First-principles data

| Formula | Space group | System | Functional | Remark | Result |
|---|---|---|---|---|---|
| TiV<sub>3</sub>O<sub>8</sub> (titanium vanadium oxide) | P1 | - | r2SCAN+U | - | magnetic moment 0.2 Bohr magnetons per atom |
| Ac<sub>5</sub>Sb<sub>4</sub>Te | Immm | - | r2SCAN+rVV10, with independent particles | - | extinction coefficient κ of the film at a wavelength of 193 nm 2.15; n (film, λ = 193 nm) 1.30 |
| μ-phase Ta<sub>7</sub>Ni<sub>6</sub> | - | - | the RPA on formation and cohesion (on r2SCAN's orbitals) | - | energy of formation from the elements within the RPA -0.24 eV/atom; RPA cohesive energy 6.55 eV/atom |
| CdZn<sub>2</sub>Te<sub>3</sub> (cadmium zinc telluride) | Cc | - | r2SCAN+rVV10 | - | κ<sub>lat</sub> along the a axis at 300 K from the phonon Boltzmann equation in r2SCAN 6.18 W/mK; lattice thermal cond. κ<sub>latt</sub> ∥ b (T = 300 K, r2SCAN, Boltzmann eq.) 5.47 W/mK; lattice thermal conductivity along the c axis at 300 K (BTE, r2SCAN) 5.96 W/mK; Λ<sub>50</sub> at 300 K (phonon BTE, r2SCAN) 184.1 nm; direction-averaged phonon thermal conductivity of the isotopically pure crystal at 300 K from the Boltzmann transport equation with r2SCAN 5.97 W/mK; Γ<sub>4ph</sub>/Γ<sub>total</sub> of heat-carrying phonons (r2SCAN+vdW, 300 K) 17.7 % |
| ScHfSi<sub>2</sub> (scandium hafnium silicide) | Amm2 | - | DFT (r2SCAN) | - | E<sub>p</sub>,mid/E<sub>p</sub>,max of the three principal plasma energies 0.63; α<sub>sol</sub> (flat surface) 49 %; visible light transmittance of a film 10 nm thick 28 %; localised surface plasmon Q factor (−ε<sub>1</sub>/ε<sub>2</sub>) for 633 nm light 0.00; reflectivity at 633 nm 46 %; ΔR between polarizations at 633 nm 10 points |
| CaIr<sub>2</sub>Si<sub>2</sub> (calcium iridium silicide) | I4/mmm | - | DFT (r2SCAN) | - | formation energy from the elements -1.0 eV/atom |
| Ca<sub>4</sub>HfN<sub>4</sub> (calcium hafnium nitride) | P-1 | - | hybrid DFT (HSE06) | - | assured m*<sub>DOS</sub>,h (HSE06) 2.58 m0 |
| Ag<sub>2</sub>HgSiTe<sub>4</sub> | I-42m | (001) face | r2SCAN+rVV10 | may be polar | surface energy γ 0.8 J m⁻² |
| Cu<sub>2</sub>HgGeTe<sub>4</sub> | I-4 | - | DFT (r2SCAN) | - | formation energy from the elements -0.1 eV/atom |
| Bi2FeS4 | Pnma | - | DFT (r2SCAN) | without LO-TO splitting | highest optical phonon frequency at Γ 335 cm⁻¹ |
| CaV<sub>4</sub>O<sub>6</sub> (calcium vanadium oxide) | Cmcm | - | DFT (r2SCAN) | - | maximum atomic magnetic moment μ<sub>max</sub> 1.71 μ_B; spontaneous magnetization 0.00 T; E(lowest non-FM order) − E(FM) -180 meV per magnetic atom |
| (100)-oriented Rh3PrB surface | Pm-3m | - | DFT (r2SCAN) | - | surface energy γ 2.0 J m⁻² |
| Ti3IrO | Cmcm | - | r2SCAN, from the optical spectrum | - | plasma frequency ω<sub>p</sub> of the free electrons 3.27 eV |
| Ga<sub>2</sub>TeS<sub>2</sub> | I4<sub>1</sub>md | - | DFT (r2SCAN) | - | electronic contribution to the dielectric constant 6.01 |
| CrSnAsO<sub>6</sub> | P4<sub>2</sub>nm | - | Boltzmann equation in the hybrid HSE06 | - | wave-like tunneling fraction of κ<sub>L</sub> at 300 K from the Boltzmann transport equation with HSE06 1.06 %; average phonon linewidth as a percentage of frequency at 300 K from a BTE calculation at the HSE06 level 0.72 % |
| Bi8Se7 | P-3m1 | - | r2SCAN+rVV10 | - | B<sub>0</sub> 37 GPa |
| Na<sub>2</sub>MnO<sub>3</sub> (sodium manganese oxide) | C2/m | - | HSE06 with independent particles, at long wavelengths | - | static birefringence Δn (HSE06, IPA) 0.173; zero-frequency refractive index n(0) from HSE06 bands in the IPA 2.06 |
| Ni<sub>5</sub>Ge<sub>3</sub> (nickel germanide) | C2/c | - | DFT (r2SCAN) | - | cell volume per atom 12 A^3/atom |
| Ca2Rh3Ge | R-3m | (0001) surface | DFT (r2SCAN) | - | surface energy γ 1.3 J m⁻² |
| Mg<sub>6</sub>MnO<sub>8</sub> (magnesium manganese oxide) | Fm-3m | - | r2SCAN+U | - | maximum atomic magnetic moment μ<sub>max</sub> 2.65 μ_B; spontaneous magnetization 0.00 T; E(lowest non-FM order) − E(FM) -2 meV per magnetic atom |
| chalcopyrite BeSnAs<sub>2</sub> | - | temperature: 300, mass of: Be, mass: 24.3 | Boltzmann equation in r2SCAN, with Be's mass set to 24.3 | - | orientation-averaged phonon thermal conductivity at 300 K from the Boltzmann transport equation using r²SCAN and a modified mass for one element 23.38 W/mK; phonon thermal conductivity κ<sub>ph</sub> in the highest-κ direction at 300 K, from the Boltzmann equation with r2SCAN and a modified mass for one element 24.21 W/mK; lattice thermal conductivity along the least conductive direction at 300 K (BTE, r2SCAN, one element's atomic mass modified) 21.72 W/mK; ratio of maximum to minimum directional lattice thermal conductivity at 300 K from the Boltzmann transport equation with r2SCAN and an altered atomic mass for one element 1.11; orientationally averaged lattice thermal conductivity κ<sub>l</sub> at 300 K with monoisotopic elements and mass substitution on one species (Peierls–Boltzmann equation, r2SCAN) 24.59 W/mK; r²SCAN BTE mode-averaged phonon linewidth normalized by frequency at 300 K with mass substitution on one element 0.37 % |
| CoGa<sub>2</sub>O<sub>4</sub> (cobalt gallium oxide) | Fd-3m | temperature: 300, mass of: Ga, mass: 52.0 | Boltzmann equation in r2SCAN+U, with Ga's mass set to 52 | without scattering by spins | r2SCAN+U Boltzmann-transport lattice thermal conductivity κ<sub>lat</sub> at 300 K, averaged over x, y and z, with the mass of one element artificially changed 24.67 W/mK; largest principal value of the r2SCAN+U BTE lattice thermal conductivity tensor at 300 K after mass substitution on one element 24.67 W/mK; smallest principal value of the lattice thermal conductivity tensor at 300 K from the Boltzmann transport equation with r²SCAN+U and a modified mass for one element 24.67 W/mK; ratio of κ<sub>ph</sub> in the most conductive direction to that in the least conductive at 300 K with one element assigned a different mass (BTE, r2SCAN with Hubbard U) 1.00; r2SCAN+U BTE mean phonon thermal conductivity κ<sub>ph</sub> at 300 K with no isotope disorder and the mass of one element substituted 24.78 W/mK; lattice thermal conductivity along the a axis at 300 K from the Boltzmann transport equation using r²SCAN+U, with the mass of one element altered 24.67 W/mK |
| YSbSe3 | P21/m | - | DD-RSH-CAM with spin-orbit coupling | - | calculated energy band gap 1.4 eV |
| Ba<sub>3</sub>ZnO<sub>4</sub> (barium zinc oxide) | R-3c | - | PBEsol, with HSE06's band energies | - | acoustic-mode share of the resistance to electron transport, to the nearest 5 percent 0.00 %; τ<sub>m</sub> (electrons) 7 fs; mobility of electrons along the most favourable axis, calculated with full matrix elements 14 cm²/Vs; abs(S) at n<sub>e</sub> = 10¹⁸ cm⁻³ (same model) 510 uV/K; n-type density-of-states effective mass from HSE06 bands 1.69 m0; μ<sub>n</sub> in the basal plane of a hexagonal, trigonal or tetragonal structure 14 cm²/Vs |